Compound, System, Functional, Remark, Result
clean Cu(100) single-crystal surface, "ordered monolayer of the amine C8H19N (R-NH2 → RNH2*, R = octyl), 1-molecule cell, 3.94 molecules/nm²", rev-vdW-DF2, this kind of calculation missed its lab check; such changes were mostly too negative, change in work function on coating -2.38 eV
clean Mo(110) single-crystal surface, "ordered monolayer of the sulfonic acid C8H18O3S (R-SO3H → RSO3* + ½ H2, R = octyl), 1-molecule cell, 3.58 molecules/nm²", rev-vdW-DF2, this kind of calculation missed its lab check; such changes were mostly too negative, change in work function on coating -2.73 eV
clean anatase TiO2(101) surface, "ordered monolayer of the alcohol C8H18O (R-OH → RO* + H*, R = octyl, H* on a surface anion), 1-molecule cell, 2.58 molecules/nm²", optB88-vdW on rev-vdW-DF2 geometries, "this kind of calculation missed its lab check; such changes were mostly too negative; protons moved, so the layer isn't quite the equation's product", "change in work function on coating (the step in the vacuum level, with no band bending) -1.35 eV"
clean W(110) single-crystal surface, "ordered monolayer of the carboxylic acid C9H18O2 (R-COOH → RCOO* + ½ H2, R = octyl), 1-molecule cell, 3.54 molecules/nm²", BEEF-vdW on rev-vdW-DF2 geometries, "this kind of calculation missed its lab check; such changes were mostly too negative; a carboxylate has bent over, and binds through its carbon too", change in work function on coating -0.96 eV
pristine m-HfO2(-111), "ordered monolayer of the phosphonic acid C12H11O3P (R-PO(OH)2 → RPO3H* + H*, R = biphenyl-4-yl, H* on a surface anion), 1-molecule cell, 2.29 molecules/nm²", optB88-vdW on rev-vdW-DF2 geometries, this kind of calculation missed its lab check; such changes were mostly too negative, "change in work function on coating (the step in the vacuum level, with no band bending) -1.00 eV"
clean Co(0001) single-crystal surface, "ordered monolayer of the amine C8H19N (R-NH2 → RNH2*, R = octyl), 2-molecule cell, 5.44 molecules/nm²", rev-vdW-DF2, this kind of calculation missed its lab check; such changes were mostly too negative, change in work function on coating -3.20 eV
hydroxyl-covered (0001) plane of α-phase Al2O3 with 15.3 × 10¹⁴ bridging OH groups per cm², "ordered monolayer of the silanetriol C10H7F17O3Si (O-H* + R-Si(OH)3 → O-Si(OH)2R* + H2O, R = 1H,1H,2H,2H-perfluorodecyl), 1-molecule cell, 2.56 molecules/nm²", BEEF-vdW on rev-vdW-DF2 geometries, this kind of calculation missed its lab check; such changes were mostly too negative; the silanes aren't cross-linked, "change in work function on coating (the step in the vacuum level, with no band bending) 0.50 eV"
pristine m-WO3(001), "ordered monolayer of the sulfonic acid C12H26O3S (R-SO3H → RSO3* + H*, R = dodecyl, H* on a surface anion), 2-molecule cell, 3.69 molecules/nm²", rev-vdW-DF2, "this kind of calculation missed its lab check; such changes were mostly too negative; protons moved, so the layer isn't quite the equation's product", "change in work function on coating (the step in the vacuum level, with no band bending) -0.71 eV"
clean Au(111) single-crystal surface, "ordered monolayer of the alkyne C10H18 (R-C≡CH → RCC* + ½ H2, R = octyl), 2-molecule cell, 3.92 molecules/nm²", optB88-vdW on rev-vdW-DF2 geometries, this kind of calculation missed its lab check; such changes were mostly too negative; noisy by about 0.05 eV; without the herringbone reconstruction, change in work function on coating -1.87 eV
clean Ru(0001) single-crystal surface, "ordered monolayer of the carboxylic acid C12H24O3 (R-COOH → RCOO* + ½ H2, R = 11-hydroxyundecyl), 1-molecule cell, 3.97 molecules/nm²", rev-vdW-DF2, this kind of calculation missed its lab check; such changes were mostly too negative, change in work function on coating -2.68 eV
bare Cu2O(111), "ordered monolayer of the thiol C6H6S (R-SH → RS* + H*, R = phenyl, H* on a surface anion), 3.23 molecules per nm², 1 per cell", BEEF-vdW on rev-vdW-DF2 geometries, this kind of calculation missed its lab check; such changes were mostly too negative; a non-stoichiometric surface may be more stable; includes a rearrangement of the surface, "change in work function on coating (the step in the vacuum level, with no band bending) -1.14 eV"
clean Ag(111) single-crystal surface, "ordered monolayer of the thiol C6H6S (R-SH → RS* + ½ H2, R = phenyl), 2-molecule cell, 3.97 molecules/nm²", BEEF-vdW on rev-vdW-DF2 geometries, this kind of calculation missed its lab check; without the metal adatoms that real thiolates bind; such changes were mostly too negative, change in work function on coating -0.33 eV
pristine TiN(100), "ordered monolayer of the phosphonic acid C4H11O3P (R-PO(OH)2 → RPO3H* + ½ H2, R = butyl), 1-molecule cell, 3.74 molecules/nm²", rev-vdW-DF2, this kind of calculation missed its lab check; such changes were mostly too negative, change in work function on coating 0.42 eV
pristine m-ZrO2(-111), "ordered monolayer of the phosphonic acid C6H7O3P (R-PO(OH)2 → RPO3H* + H*, R = phenyl, H* on a surface anion), 1-molecule cell, 2.25 molecules/nm²", BEEF-vdW on rev-vdW-DF2 geometries, "this kind of calculation missed its lab check; such changes were mostly too negative; protons moved, so the layer isn't quite the equation's product", "change in work function on coating (the step in the vacuum level, with no band bending) -1.11 eV"